gaseous Rh(NH3), name: amminerhodium | ωB97M-V//ωB97X-D3(BJ) | change in the cation's energy on relaxing from the neutral's geometry -0.02 eV
gaseous Zn(nBu), name: butylzinc | ωB97M-V//ωB97X-D3(BJ) | change in the cation's energy on relaxing from the neutral's geometry -0.19 eV | change in the anion's energy on relaxing from the neutral's geometry -0.04 eV
gaseous GaCl(NEtMe), name: chloro(ethylmethylamido)gallium | ωB97M-V//ωB97X-D3(BJ) (remark: the ion is at best metastable) | change in the cation's energy on relaxing from the neutral's geometry -1.36 eV
gaseous P(vinyl)3, name: trivinylphosphine | ωB97M-V//ωB97X-D3(BJ) | change in the cation's energy on relaxing from the neutral's geometry -0.67 eV
gaseous Cu(OAc)2, name: bis(acetato)copper | ωB97M-V//ωB97X-D3(BJ) (remark: spin-contaminated) | change in the cation's energy on relaxing from the neutral's geometry -0.58 eV
gaseous ZnMe2(NCMe), name: (acetonitrile)dimethylzinc | ωB97M-V//ωB97X-D3(BJ) | change in the cation's energy on relaxing from the neutral's geometry -0.99 eV
gaseous SnBr2I, name: dibromoiodotin | ωB97M-V//ωB97X-D3(BJ) | change in the cation's energy on relaxing from the neutral's geometry -0.82 eV | change in the anion's energy on relaxing from the neutral's geometry -0.72 eV
gaseous TiCpCl2, name: dichloro(cyclopentadienyl)titanium | ωB97M-V//ωB97X-D3(BJ) | change in the cation's energy on relaxing from the neutral's geometry -0.13 eV | change in the anion's energy on relaxing from the neutral's geometry -0.33 eV
gaseous FeBr2(CO)2, name: dibromodicarbonyliron | ωB97M-V//ωB97X-D3(BJ) (remark: a ground state's spin is unsure) | change in the cation's energy on relaxing from the neutral's geometry -0.25 eV
gaseous TiH4, name: titanium tetrahydride | ωB97M-V//ωB97X-D3(BJ) (remark: spin-contaminated) | change in the cation's energy on relaxing from the neutral's geometry (the cation is rearranged) -4.17 eV
gaseous AlHCl, name: chlorohydridoaluminium | ωB97M-V//ωB97X-D3(BJ) | change in the cation's energy on relaxing from the neutral's geometry -0.90 eV | change in the anion's energy on relaxing from the neutral's geometry -0.42 eV
gaseous MoO(OH)2, name: dihydroxooxomolybdenum | ωB97M-V//ωB97X-D3(BJ) (remark: a ground state's spin is unsure) | change in the cation's energy on relaxing from the neutral's geometry -0.68 eV | change in the anion's energy on relaxing from the neutral's geometry -0.26 eV
gaseous MnH(CO)4, name: tetracarbonylhydridomanganese | ωB97M-V//ωB97X-D3(BJ) (remark: a ground state's spin is unsure) | change in the cation's energy on relaxing from the neutral's geometry -0.78 eV
gaseous InMeBr, name: bromo(methyl)indium | ωB97M-V//ωB97X-D3(BJ) | change in the cation's energy on relaxing from the neutral's geometry -1.07 eV | change in the anion's energy on relaxing from the neutral's geometry -0.44 eV
gaseous Si(O)H, name: hydridooxosilicon | ωB97M-V//ωB97X-D3(BJ) | change in the cation's energy on relaxing from the neutral's geometry (the cation is rearranged) -3.85 eV | change in the anion's energy on relaxing from the neutral's geometry -0.23 eV
gaseous Ru(allyl)(cod), name: (allyl)(1,5-cyclooctadiene)ruthenium | ωB97M-V//ωB97X-D3(BJ) | change in the cation's energy on relaxing from the neutral's geometry -0.66 eV | change in the anion's energy on relaxing from the neutral's geometry -0.22 eV